DFT results

* Sc$_2$TeSe$_2$ (space group Fddd): r2SCAN+rVV10 shear modulus G 32 GPa, elastic modulus (E) 79 GPa
* GdTiTaO$_6$ (space group Pna2$_1$): DFT-r2SCAN V/N 11.9 Å3/atom
* Ga$_2$AlS$_4$ (space group R$\bar{3}$m): DFT-HSE06 calculated smallest direct gap 2.65 eV, calculated band gap with SOC 2.39 eV
* Nb$_2$PdSe$_6$ (space group Cmc2$_1$): r2SCAN+rVV10 shear modulus G 17 GPa, elastic modulus (E) 44 GPa